{"formula": "Sc6FeTe2", "sg": "P-62m", "xc": "r2SCAN meta-GGA", "TC [K]": 277}
{"formula": "C1 Cr1 Ga1 Ta1", "sg": "P-3m1", "xc": "r2SCAN + spin-orbit coupling", "magnetic anisotropy energy density [MJ/m³]": -2.59, "magneto-crystalline anisotropy energy E_MCA [meV per magnetic atom]": -0.86}
{"formula": "C1 Ge1 V2", "sg": "P6_3/mmc", "xc": "r2SCAN0", "E_form [eV/atom]": -0.57}
{"formula": "Zr5Al3C (0001)/Li2O (111)", "xc": "r2SCAN+rVV10", "remark": "this method failed a lab check: work of separation", "interfacial work of separation [J/m²]": 0.79}
{"formula": "Ga3 Pt1 Zr4", "sg": "Pmm2", "xc": "r2SCAN meta-GGA", "EFG tensor eigenvalue Vzz for Pt [×10²¹ V/m²]": -15.9, "quadrupole asymmetry parameter for platinum": 0.72}
{"formula": "barium zirconium oxide", "sg": "R-3c", "case": "zirconium self-interstitial (Zr_i)", "xc": "r2SCAN with HSE06 band edges", "charge-state transition level (+1/0) under the CBM [eV]": 0.65}
{"formula": "Al4 Au1 Ge2 Mg1", "sg": "R-3m", "xc": "r2SCAN meta-GGA", "Au NQCC (absolute value) [MHz]": 47.9, "highest pure quadrupole resonance frequency of gold [MHz]": 24.0}
{"formula": "IrSi (101)/PbS (100)", "xc": "r2SCAN+rVV10", "remark": "this method failed a lab check: work of separation", "interfacial work of separation [J/m²]": 1.12}
{"formula": "Au3 Nd3 Sb4", "sg": "I-43d", "case": "T = 300 K", "xc": "r2SCAN+rVV10", "median group speed of heat-conducting phonon modes [km/s]": 2.0}
{"formula": "K2FeF5·H2O", "sg": "C2/c", "xc": "r2SCAN + spin-orbit coupling", "orbital moment μL of Fe for b-axis magnetisation [Bohr magnetons]": 0.012, "mL(Fe) with the spin axis along [−0.40 0 1] [Bohr magnetons]": 0.012}
{"formula": "shimazakiite-4O (dicalcium diborate)", "case": "positive charge carriers (holes)", "xc": "HSE06 + spin-orbit coupling", "remark": "The holes are so heavy that they may hop rather than move in bands, which the calculation assumes", "S (300 K, doping 1e+18 cm⁻³) [μV/K]": 725, "S (300 K, doping 1e+19 cm⁻³) [μV/K]": 527, "S (300 K, doping 1e+20 cm⁻³) [μV/K]": 328, "S (300 K, doping 1e+21 cm⁻³) [μV/K]": 129}
{"formula": "Au1 La1 Sb2", "sg": "P4/nmm", "xc": "RPBE", "sound velocity, longitudinal [km/s]": 3.30, "transverse speed of sound [km/s]": 1.75, "Debye temperature [K]": 192}
{"formula": "monolayer Bi2Se3 on Cu(100)", "xc": "r2SCAN+rVV10", "remark": "the sheet didn't stay whole", "change in E_vac after adding the 2D layer [eV]": 0.260}
{"formula": "Ag2 Hg1 S1 Se3 Sn1", "sg": "Cm", "case": "missing selenium atom (v_Se), site at 0.65 0 0.22, multiplicity 2, Wyckoff letter a", "xc": "DD-RSH-CAM", "remark": "further charges may be stable", "charge-state transition level (+2/0) referenced to the VBM [eV]": 0.31, "charge-state transition level (+2/0) under the CBM [eV]": 0.44}
{"formula": "Cl2 I4 Rb2 Tc1", "sg": "C2/m", "xc": "r2SCAN + spin-orbit coupling", "mL(Tc) with the spin axis along [1 0 0.82] [Bohr magnetons]": 0.118, "mL(Tc) with the spin axis along [0 1 0.01] [Bohr magnetons]": 0.024, "mL(Cl) with the spin axis along [0 1 0.01] [Bohr magnetons]": 0.005}
{"formula": "Fe14 Ga1 Zn1", "sg": "Cmmm", "xc": "r2SCAN + spin-orbit coupling", "magnetic anisotropy energy density [MJ/m³]": 0.28, "magneto-crystalline anisotropy energy E_MCA [meV per magnetic atom]": 0.023, "magnetic anisotropy field HK [T]": 0.31, "κ (magnetic hardness)": 0.26, "theoretical maximum energy product [kJ/m³]": 474}
{"formula": "Co3 Fe3 Si2", "sg": "R3m", "xc": "r2SCAN + spin-orbit coupling", "magnetic anisotropy energy density [MJ/m³]": 0.029, "magneto-crystalline anisotropy energy E_MCA [meV per magnetic atom]": 0.0026}
{"formula": "hexagonal lanthanum trichloride", "sg": "P6_3/m", "case": "n-type carriers", "xc": "HSE06 + spin-orbit coupling", "S (900 K, doping 1e+18 cm⁻³) [μV/K]": -690, "S (900 K, doping 1e+19 cm⁻³) [μV/K]": -492, "S (900 K, doping 1e+20 cm⁻³) [μV/K]": -298, "S (900 K, doping 1e+21 cm⁻³) [μV/K]": -138}
{"formula": "Fe3 Ir1", "sg": "I4/mmm", "xc": "r2SCAN + spin-orbit coupling", "μ_orb of Ir (spins ∥ c) [Bohr magnetons]": 0.068, "mL(Ir) with spins along the a direction [Bohr magnetons]": 0.103}
{"formula": "amorphous SrTiO3", "case": "interstitial Al, mean over sites", "xc": "r2SCAN meta-GGA", "remark": "the same calculation in HSE06 failed its lab check; a learned potential made the glass", "charge-state transition level (+3/+2) referenced to the VBM [eV]": 2.84, "charge-state transition level (+2/+1) referenced to the VBM [eV]": 3.12, "charge-state transition level (+3/+1) referenced to the VBM [eV]": 2.98}
{"formula": "ordered InAs0.75P0.25", "sg": "Pmm2", "xc": "HSE06 + spin-orbit coupling", "intrinsic Seebeck coefficient at 300 K with DOS scattering [μV/K]": -983}
{"formula": "La4 Ni1 Pt1", "sg": "P2_1/m", "xc": "r2SCAN meta-GGA", "density of states at the Fermi level with spin-orbit coupling [per eV per atom]": 0.91, "E_coh (SOC) [eV/atom]": 4.71}
{"formula": "Ag1 Fr1 Pu1 S3", "sg": "Cmcm", "xc": "r2SCAN+rVV10 shifted to the HSE06 gap", "α_dir(589 nm) [per μm]": 29}
{"formula": "Ruddlesden–Popper Sr3Ti2O7", "sg": "I4/mmm", "case": "Nb on Ti's site, in the growth that favours it most", "xc": "r2SCAN with HSE06 band edges", "remark": "further charges may be stable", "defect formation energy at mid-gap [eV]": -1.68}